DFT results

compound & space group & system & theory & remark & result \\
\hline
ZnGaInO$_4$ & P2/m & N-Ga pair ($\mathrm{N_{O}}$–$\mathrm{Ga_{Zn}}$), with its cations ordered, in its lowest form at each charge & r²SCAN & its two charges lie on unlike sites or axes; not checked against measurements & (+1/0) thermodynamic transition level above the valence band edge 0.56 eV; pressure coefficient of ε(+1/0) − E$_V$ -21 meV/GPa; pressure coefficient of the depth of the (+1/0) charge transition level below the conduction band edge 40 meV/GPa \\
bare ($\bar{1}$11) surface of monoclinic HfO$_2$ & - & reacted HBr (split into Br (on Hf) and H (on O)), coverage 0.76 per nm² & r²SCAN on r²SCAN+rVV10 geometries & other products may be lower & ΔE$_{vac}$ relative to the adsorbate-free surface 0.16 eV \\
O(2×1)/Mo(110) with threefold-hollow adsorption at θ_O = 0.5 & - & C atom (bonded to O and W; one of 5 alike) of intact adsorbed W(CO)6, coverage 0.89 per nm² & r²SCAN on r²SCAN+rVV10 geometries & at best metastable, as a reacted form is lower & initial-state Bader charge of C (no core hole) 0.86 e; spread of the C 1s initial-state shifts across like atoms (highest minus lowest) 0.41 eV \\
the reaction 5 Al(CH3CH(CH2)CH3)3(g) + TaF5(g) → Ta(s) + 5 Al(CH3CH(CH2)CH3)2F(g) + 5/2 CH3CH(CH3)CH3(g) + 5/2 CH3C(CH2)CH3(g) & - & - & optB88-vdW//rev-vdW-DF2 & this method missed its lab check, putting depositions too far uphill & reaction energy from total electronic energies -1.55 eV; Gibbs free energy of reaction at 200 °C and 1 bar partial pressure of each gas -4.93 eV; Gibbs free energy of reaction at 300 °C and 1 bar partial pressure of each gas -5.61 eV; Gibbs free energy of reaction at 400 °C and 1 bar partial pressure of each gas -6.28 eV \\
Cu(111) (clean surface) & - & reaction CoCp2 → Co(C5H5)* + C5H5* (CoCp2 = bis(cyclopentadienyl)cobalt), 0.88 nm² cell & RPBE//r²SCAN+rVV10 & not checked against measurements & ΔE, separated reactants → adsorbed products 0.75 eV \\
amorphous mixed oxide of indium, gallium and zinc in the atomic proportions 2:1:2 & - & O atom (bonded to 1 In, 1 Ga and 1 Zn; 2.72 Å from the defect) at an O vacancy holding one H (charge -1; as H on metal; the missing O was bonded to 2 In and 2 Zn; nearest metals Zn at 2.0 Å, In at 2.1 Å, In at 2.3 Å, Zn at 2.4 Å and Ga at 2.7 Å) & HSE06 on r²SCAN geometries & such values missed their lab check; a learned potential made the glass; it may ionize in a larger cell; metals trap two of the electrons, and in HSE06 such forms are almost never as stable as charge +1 & ¹⁷O quadrupole coupling C_Q (eQV_zz/h) 5.70 MHz \\
corundum (Al$_2$O$_3$) & - & H in an interstitial position, with the pure elements as reservoirs & HSE & not checked against measurements & formation energy with the Fermi level at midgap 1.75 eV; energetically most favorable charge state, Fermi level halfway between VBM and CBM 1 e; defect formation energy of the +1 charge state for E$_F$ at the valence band edge -2.31 eV; defect formation energy of the -1 charge state for E$_F$ at the valence band edge 8.64 eV \\
Hf$_{0.75}$Zr$_{0.25}$O$_2$ in the polar orthorhombic phase (space group Pca2_1, No. 29) with uncompensated V_O on 3.12% of O sites & - & stress-free, one quasi-random Hf24Zr8O62 cell & r²SCAN & not checked against measurements & average clamped static dielectric constant 22.8; average ion-clamped dielectric constant ε$_∞$ 5.18; clamped static relative permittivity along a (long axis) 20.0; ε$_{22}$(0), electronic plus ionic, at fixed strain 24.6; ε$_{cc}$(0) at fixed strain, c being the polar axis 23.7 \\
Σ3 (111)[1-10] symmetric tilt grain boundary in CsCl-type IrAl & - & pulled along its normal at 0 K with the lateral lattice held, 32-site bicrystal 4.2 Å across at its narrowest with boundaries 14 Å apart, 450 eV cutoff & GGA-PBEsol & not checked against measurements; usually a few % past an instability & ideal tensile strength (ITS, max. normal stress) 29.8 GPa \\
polar orthorhombic Hf$_{0.5}$Zr$_{0.5}$O$_2$ (space group Pca2₁) & - & (111) film at -2% biaxial strain, one quasi-random Hf16Zr16O64 cell & r²SCAN+rVV10 & - & effective number of nearest neighbors of Hf 6.8; d$_{mean}$(Hf), bond length 2.118 Å; effective number of nearest neighbors of Zr 6.8; d$_{mean}$(Zr), bond length 2.131 Å; effective number of nearest neighbors of O 3.4; d$_{mean}$(O), bond length 2.123 Å \\
Ge–Ge bond cleavage in the SiGe cluster model GeH(SiH$_3$)$_2$-GeH$_3$ by F⁻ in aqueous solution & - & 3 further explicit waters, etchant at 1 mol/L, direct path with no adduct & ωB97M-V/C-PCM//B3LYP-D4 & this method missed its lab check; the change with temperature is unreliable; ωB97M-V's barriers for Ge and SiGe are far above those from measured etch rates & log₁₀(k$_{TST}$/s⁻¹) per bond (80 °C, [etchant] = 1 M) -11.7 \\
H⁻ formation from gaseous GeH$_2$Br$_2$ by electron-induced ion-pair dissociation, leaving GeHBr$_2$⁺ & - & - & CCSD(T)//ωB97X-D3(BJ) & not checked against measurements & thermochemical reaction threshold ΔE(0 K) 10.58 eV \\
zinc blende AlN with Ca on 16.7% of the cation sites and Ti on 16.7% of the cation sites & - & stress-free, one quasi-random Al32Ca8Ti8N48 cell & r²SCAN+rVV10 & - & effective number of nearest neighbors of N 3.5; d$_{mean}$(N), bond length 1.922 Å \\
gaseous RuI & - & - & PBE0-D3(BJ) & spin-orbit coupling is treated only roughly & Ru-L bond length (L bound through I) 2.565 Å; q$_{IAO}$ of the central Ru 0.42 e; net Bader charge on the Ru center 0.42 e \\
gallium- and gadolinium-codoped wurtzite AlN, with 16.7% and 16.7% of cation sites occupied, respectively & - & stress-free, one quasi-random Al32Ga8Gd8N48 cell & HSE & - & static k value perpendicular to the c-axis at fixed strain 9.58; static relative permittivity ε$_r$ along c at constant strain 11.47 \\
gaseous TaCl5(NCMe) & - & name: (acetonitrile)pentachlorotantalum & binary-encounter-Bethe (BEB) theory on Hartree-Fock orbitals with an ωB97M-V threshold & not checked against measurements; its ionization threshold is unsure; Hartree-Fock's electronic state may differ from DFT's & Maxwellian EII rate coefficient at kT_e = 2 eV 3.8e-16 m³/s; Maxwellian EII rate coefficient at kT_e = 3 eV 3.9e-15 m³/s; Maxwellian EII rate coefficient at kT_e = 5 eV 2.9e-14 m³/s; Maxwellian EII rate coefficient at kT_e = 10 eV 1.6e-13 m³/s \\
wurtzite AlN:Hf with 6.25% cation-site substitution and 2.08% of cation sites vacant for charge compensation & - & (0001) film at -1% biaxial strain, one quasi-random Al44Hf3N48 cell, single domain & r²SCAN & not checked against measurements & elastic constant C$_{11}$ 385 GPa; elastic constant C$_{12}$ 150 GPa; elastic constant C$_{13}$ 110 GPa; elastic constant C$_{33}$ 357 GPa; elastic constant C$_{44}$ 107 GPa \\
elementary step SiCl2CH3* + * → SiClCH3* + Cl* on W(110) & - & - & RPBE//rev-vdW-DF2 & not checked against measurements & reaction energy with each species adsorbed separately -0.39 eV \\
wurtzite ZnO & P63mc & Li on Zn's site next to N on O's site, charge -1, C3v symmetry, local vibrational mode: the 2nd highest of 4, 2-fold degenerate, in a phonon gap & HSE06 at r²SCAN's lattice & its lab check passed, but had no case like this & harmonic frequency ω 347 cm^-1 \\
Si & - & H-S pair ($\mathrm{H_{i}}$–$\mathrm{S_{Si}}$), net spin 0 μB at charge +1 and 1 μB at charge 0 & r²SCAN & depends on the cell's size; such values missed their lab check & structural relaxation energy of the q = +1 state from the atomic positions of the q = 0 state 0.02 eV; electron–phonon coupling strength (Huang–Rhys factor) in charge state +1, from the geometry of charge state 0 0.82; effective vibrational energy ħΩ of the charge +1 state along the +1/0 configuration coordinate 29 meV; structural relaxation energy of the q = 0 state from the atomic positions of the q = +1 state 0.02 eV; electron–phonon coupling strength (Huang–Rhys factor) in charge state 0, from the geometry of charge state +1 0.76; effective vibrational energy ħΩ of the charge 0 state along the +1/0 configuration coordinate 27 meV \\
S at the Rh/TiN coincidence phase boundary with (111) planes facing each other and N-terminated TiN & - & one solute atom per 1.00 nm², matched at 16:13 surface cells, rotated by 13.9°, TiN strained by -0.4% and -0.4% & r²SCAN & this method missed its lab check; an idealized interface, with no sites tried inside the TiN; the host has moments that may be an artifact & Rice-Wang strengthening energy per solute atom (positive = strengthening, negative = embrittling), solute remaining on the TiN surface 0.72 eV; change in Griffith work of interfacial separation due to the solute, per unit area, solute on the TiN free surface after cleavage 0.12 J m⁻² \\
magnesium- and tantalum-codoped wurtzite AlN, with 16.7% and 8.33% of cation sites occupied, respectively & - & (0001) film at +1% biaxial strain, one quasi-random Al36Mg8Ta4N48 cell, uniform polarization reversal through the layered hexagonal structure & r²SCAN+rVV10 & not checked against measurements & activation barrier for ferroelectric switching 246.3 meV per formula unit; reaction energy of polarization switching, E$_{final}$ − E$_{initial}$, without dopant rearrangement 6.5 meV per formula unit; P$_s$ along c (ΔP/2) 122.0 μC/cm2 \\
amorphous SiO$_2$ surface with OH at an areal density of 4.1 nm⁻² & - & F atom (in F3W; bonded to W; accepting an H bond from O; one of 3 alike) of the adsorbed product of the step O-H* + (O)2WF4* → (O)3WF3* + HF (earlier: WF6 binds at O-H and loses F as HF, then the grafted group loses F as HF to another O-H), coverage 0.69 per nm² & r²SCAN+rVV10 & one small patch, and a learned potential made the glass; the surface is metastable, as it has a lower form; the product may have lower forms & d_F-W 1.88 Å; d(H···A) of the H-bond accepted from O 1.95 Å; Δz above the uppermost heavy atom of the adsorbate-free surface 1.1 Å \\
single layer of SnS-type GeSe & - & at -1% biaxial strain, relaxed from a polar start & DFT-LDA & not checked against measurements & lattice parameter in the armchair direction 3.986 Å; zigzag-direction cell parameter 3.874 Å; geometric thickness (between the outermost planes of atomic centers) 2.65 Å; armchair component of the polar cation displacement 0.200 Å; 2D polarisation P$_∥$ parallel to the layer 265 pC/m; cation effective charge over the full polar displacement 6.4 e \\